DFT results

copper monobromide (CuBr) in P6_3/mmc, No. 194 by r2SCAN+rVV10 => density 5.59 g/cm³, E_compound − E_competing phases 89 meV/atom, atomization energy per atom 3.07 eV atom⁻¹; vs measured: CuBr (F-43m): cohesive energy 132.8 kcal/mol; CuBr (zincblende, F-43m): density 5.17 g/cm³